PW91 gives TaV (space group Pm-3m, no. 221) an electronic density of states near the Fermi level (within about 0.2 eV) of 1.773 states/eV per atom, a mean Fermi velocity ⟨vF⟩ of 4.122 10⁵ m/s, a direction-averaged ωp of 8.076 eV and a bulk resistivity × MFP, directional mean of 3.901 10⁻¹⁶ Ω m².

RPBE predicts that Al2Li3 (space group R-3m, no. 166) (constrained to the Li3In2 lattice) has an electronic density of states near the Fermi level (within about 0.2 eV) of 0.238 states/eV per atom.

WC predicts that fcc silver (under an applied pressure of 3 GPa) has an electronic density of states near the Fermi level (within about 0.2 eV) of 0.260 states/eV per atom and a mean Fermi velocity ⟨vF⟩ of 14.23 10⁵ m/s.

PBE predicts that Al2RhTi (space group P-6m2, no. 187) has an electronic density of states near the Fermi level (within about 0.2 eV) of 0.813 states/eV per atom and a mean Fermi velocity ⟨vF⟩ of 3.337 10⁵ m/s.

PBEsol gives Cu2LiZn (space group Fm-3m, no. 225) an electronic density of states near the Fermi level (within about 0.2 eV) of 0.288 states/eV per atom, a mean Fermi velocity ⟨vF⟩ of 10.99 10⁵ m/s, a G_VRH of 28.46 GPa, a Young's modulus (Voigt–Reuss–Hill average) of 77.74 GPa, a stiffness matrix element C11 of 102.0 GPa and a stiffness matrix element C12 of 93.94 GPa.

PBE gives YB6 (yttrium hexaboride) (space group Pm-3m, no. 221) (+4.5% equibiaxial strain in (001), other strain components zero) an electronic density of states near the Fermi level (within about 0.2 eV) of 0.136 states/eV per atom.

r2SCAN gives V (space group Im-3m) (+1.5% uniaxial strain along [001], other dimensions held) an electronic density of states near the Fermi level (within about 0.2 eV) of 1.689 states/eV per atom, a mean Fermi velocity ⟨vF⟩ of 4.061 10⁵ m/s, a direction-averaged ωp of 8.079 eV, an in-plane Drude plasma frequency of 8.109 eV, a bare c-axis plasma frequency ωp,c of 8.018 eV and a bulk resistivity × MFP, directional mean of 3.562 10⁻¹⁶ Ω m². Experiment gives unstrained V (Im-3m) a plasma energy of 5.2 eV.

r2SCAN gives CMo2NTi4 (space group P-3m1, no. 164) an electronic density of states near the Fermi level (within about 0.2 eV) of 0.812 states/eV per atom.

PW91 gives β-LiAl (space group Fd-3m) (+1.5% uniaxial strain along [111]) an electronic density of states near the Fermi level (within about 0.2 eV) of 0.173 states/eV per atom, a mean Fermi velocity ⟨vF⟩ of 5.556 10⁵ m/s, a direction-averaged ωp of 2.891 eV, a bare c-axis plasma frequency ωp,c of 3.292 eV, a bulk resistivity × MFP, directional mean of 35.09 10⁻¹⁶ Ω m² and a resistivity–mean free path product in the basal plane of 41.07 10⁻¹⁶ Ω m².

LDA+SOC gives hcp rhenium (space group P63/mmc, no. 194) an electronic density of states near the Fermi level (within about 0.2 eV) of 0.728 states/eV per atom.

RPBE gives AlB2-type TiB2 (space group P6/mmm) (-4.5% biaxial strain in the (0001) plane, other dimensions held) an electronic density of states near the Fermi level (within about 0.2 eV) of 0.117 states/eV per atom, a direction-averaged ωp of 3.979 eV, an in-plane Drude plasma frequency of 4.014 eV, a bare c-axis plasma frequency ωp,c of 3.910 eV, a bulk resistivity × MFP, directional mean of 21.49 10⁻¹⁶ Ω m² and a resistivity–mean free path product in the basal plane of 20.73 10⁻¹⁶ Ω m².

PBE gives rutile-type ruthenium dioxide (under an applied pressure of 3 GPa) an electronic density of states near the Fermi level (within about 0.2 eV) of 0.573 states/eV per atom.